AlThSi₂ (P3̄m1)
functional: r²SCAN
volume: 20.9 Å³/atom